{"formula": "gas-phase dissociation MoCp2(NH2)2 → MoCp2(NH2) + NH2", "xc": "PBE0-D3(BJ)//ωB97X-D3(BJ)", "remark": "not checked against measurements", "bond dissociation energy at 0 K [eV]": 1.99}
{"formula": "P63mc phase of GaN incorporating 1.2×10²¹ Be atoms per cm³ in place of 2.78% of its Ga atoms", "case": "periodically doped with neutral impurities, r2SCAN cell parameters from before doping, excluding SOC", "xc": "LAK on r²SCAN geometries", "remark": "not checked against measurements", "Fermi level below the valence band edge (undoped host with as many holes in jellium) [eV]": 0.159}
{"formula": "amorphous Al2O3 with 7.2 OH per nm²", "case": "reaction W(CO)6 → W(CO)5* + CO at a full inhibitor layer of aniline (bound by aniline + OH* → C6H6N* + H2O; 4.5 per nm²), less one molecule per cell,, 1.11 nm² cell", "xc": "r²SCAN+rVV10", "remark": "not checked against measurements; one patch of a glass that a learned potential made; the slab has a lower form", "reaction energy (from the separated reactants to the adsorbed products) [eV]": 2.06, "reaction energy (from the separated reactants to the separated products) [eV]": 2.16}
{"formula": "TiAl3", "sg": "I4/mmm, tetragonal", "case": "C bound to the Ti vacancy, 4 Al and 1 Ti around the carbon atom", "xc": "r2SCAN meta-GGA", "Bader charge of C [e]": -2.82, "Bader volume of C [Å³]": 19.4}
{"formula": "Mo", "sg": "Im-3m, cubic", "case": "interstitial N (N_i), at 1 bar N2, assuming no compound formation", "xc": "r²SCAN+rVV10 on rescaled r²SCAN geometries", "remark": "the same calculation in r2SCAN missed its lab check on heats of solution", "log10 of the solubility in N atoms per host atom (100 °C)": -10.3, "log10 of the solubility in N atoms per host atom (400 °C)": -7.4, "log10 of the solubility in N atoms per host atom (800 °C)": -6.1}
{"formula": "Rh", "sg": "Fm-3m, cubic", "case": "freestanding (100) thin film (t = 0.76 nm), 4 ML, T = 300 K, I ∥ [011]", "xc": "PBEsol on rescaled r²SCAN geometries", "remark": "not checked against measurements; functionals differ widely on its moments", "ballistic conductance per width (Fermi level shifted by -0.2 eV) [G₀/nm]": 21.0, "ballistic conductance per width (Fermi level shifted by -0.1 eV) [G₀/nm]": 23.6, "ballistic conductance per width (Fermi level shifted by +0.1 eV) [G₀/nm]": 19.0, "ballistic conductance per width (Fermi level shifted by +0.2 eV) [G₀/nm]": 15.0}
{"formula": "the gas-phase reaction CH3C(O)OH + cyclo[OSiH2OSiH2OSiH2] → CH3C(O)OSiH2OSiH2OSiH2OH", "case": "second reactant: a molecular model of a siloxane ring of three Si; surface modeled: silica", "xc": "r²SCAN-D4//ωB97X-D3(BJ)", "remark": "not checked against measurements", "reaction enthalpy at 298 K [kJ/mol]": -26.4}
{"formula": "CH2C dissociation into CH2 and atomic C on the Al-terminated (001) surface of θ-CuAl2", "xc": "rev-vdW-DF2", "remark": "not checked against measurements", "reaction energy (each species adsorbed separately) [eV]": -0.11}
{"formula": "[Sc(HPO4)(H2O)5]+ (solvent: water)", "case": "pentagonal bipyramidal, singlet, ligand bound by 2 phosphoryl O, protonated at phosphoryl O; ligand, in any protonation state: phosphate", "xc": "B3LYP-D4/C-PCM with no outer waters", "bond length from Sc to the ligand's phosphoryl O [Å]": 2.122, "shortest bond length from Sc to water [Å]": 2.176, "longest bond length from Sc to water [Å]": 2.250}
{"formula": "Sc-doped layered hexagonal GaN (33.3% of cation sites, layers held flat)", "case": "Ga32Sc16N48 SQS supercell, one configuration, coherent with wurtzite (0001) at -2% biaxial strain", "xc": "DFT-LDA", "remark": "not checked against measurements", "energy relative to the wurtzite film [meV per formula unit]": 442.8}
{"formula": "SrBi3", "sg": "Pm-3m, cubic", "case": "r2SCAN lattice parameters and atomic positions", "xc": "DFT (PBEsol)", "remark": "without dispersion, so weakly bound layers or chains may lie too far apart", "ballistic conductance per area (across the (001) plane) [×10¹⁵ S/m²]": 0.566, "ballistic conductance per area (across the (110) plane) [×10¹⁵ S/m²]": 0.562, "ballistic conductance per area (across the (111) plane) [×10¹⁵ S/m²]": 0.576}
{"formula": "Pca2_1 HfO2 (011) slab in vacuum (6 cation layers)", "case": "polar c axis, OH⁻ groups added to the positive face and H⁺ ions to the negative face, 1 of each per 37 Å² surface cell", "xc": "r²SCAN+rVV10", "remark": "not checked against measurements; sensitive to the arrangement of H", "vacuum level at the polarization's positive face minus that at its negative face [eV]": 1.18, "change in ionisation energy from the bare film (from the bulk band edge, mean of both faces) [eV]": 0.19}
{"formula": "amorphous SiO2 with OH (rearranged, 1.4 HCl adsorbed per nm²)", "case": "1.45 nm^2 surface supercell", "xc": "r²SCAN+rVV10", "remark": "a rebuilt layer, which a real surface needn't reach; one patch of a glass that a learned potential made", "number of broken back bonds in the cell": 2}
{"formula": "amorphous InGaZnO4 with a low mass density of 4.75 g cm⁻³", "case": "O atom (neighbours Ga at 1.85 Å (which has 4 O), Zn at 1.94 Å (4 O), In at 2.17 Å (5 O), In at 2.31 Å (5 O)), pristine structure from quench run 4", "xc": "r²SCAN ΔSCF", "remark": "not checked against measurements; a learned potential made the glass", "core-level O 1s binding-energy shift (relative to its element's mean in the defect-free film) [eV]": 0.40}
{"formula": "clean monoclinic ZrO2(-111) slab", "case": "surface Zr atom (bonded to 6 O, and to O of the adsorbate; 1.0 Å below the adsorbate-free surface's top heavy atom; one of 2 alike) beside intact adsorbed hexafluoroacetylacetone (enol), at a coverage of 0.75/nm²", "xc": "HSE06 ΔSCF on r²SCAN+rVV10 geometries", "remark": "its lab check passed, but had no case like this; at best metastable, as a reacted form is lower; less sure for a transition metal in a compound", "core-level Zr 3d5/2 binding-energy shift (relative to the substrate's own line) [eV]": 0.15}
{"formula": "CH2CHNH adsorbed on Al/Ni-terminated NiAl(110)", "xc": "rev-vdW-DF2", "shortest bond from adsorbate C to surface Ni [Å]": 2.03, "shortest bond from adsorbate N to surface Al [Å]": 1.93, "shortest bond from adsorbate N to surface Ni [Å]": 2.04, "longest C-H bond length within the adsorbate [Å]": 1.10, "C-C bond length within the adsorbate [Å]": 1.42, "C-N bond length within the adsorbate [Å]": 1.44}